First-principles data

| crystal | symmetry | method | energy of formation [eV per atom] | experiment |
|---|---|---|---|---|
| beta-germanium telluride | - | r2SCAN+rVV10 | -0.02 | GeTe (R3m): formation enthalpy -33.4 kJ/mol, or -0.173 eV/atom (298 K) |
| LiNi | P-6m2, #187 | GGA-PBEsol | -0.01 | - |
| MnFeSi5 | Cmmm, #65 | r²SCAN | -0.15 | - |
| Cu2SnPS4F | P21 | r2SCAN+rVV10 | -0.71 | - |